{"formula": "antifluorite diiridium phosphide (111)/orthorhombic germanium selenide (100) interface", "xc": "r2SCAN+rVV10 with HSE06 band edges", "remark": "this method failed a lab check: a barrier's change between two metals on one substrate", "electron barrier [eV]": 0.713, "hole barrier [eV]": 0.619}
{"formula": "germanium/SiGe (Ge content 50%) heterojunction, coherently strained to (001)-oriented Si₀.₅Ge₀.₅", "xc": "HSE06 with spin–orbit coupling", "electron barrier from the first layer into the second [eV]": -0.238, "hole barrier from the first layer into the second [eV]": 0.525, "computed first layer's gap [eV]": 0.681, "computed second layer's gap [eV]": 0.968}